LAK on r2SCAN geometries gives an O atom (bonded to 2 In and 1 Ga; 2.76 Å from the defect) at an O vacancy holding one H (charge +1; as H on metal; the missing O was bonded to 2 In and 2 Ga; nearest metals Ga at 2.0 Å, In at 2.1 Å, Ga at 2.3 Å, In at 2.7 Å and Ga at 3.3 Å) in amorphous In-Ga oxide (In:Ga = 3:1) (remark: such values missed their lab check; a learned potential made the glass) a quadrupole coupling C_Q of ¹⁷O of 4.52 MHz.

rev-vdW-DF2 predicts that the band of the Ge-H stretch of GeH bonded to three Ge (4 modes per cell) at the reacting site before the step Ge-H* + Hf(NMe2)4 → Ge-Hf(NMe2)3* + HNMe2 on Ge(100)-(2×1), with one H on each dimer atom (1.3 nm² cell) has a mean length of the stretching bonds of 1.557 Å.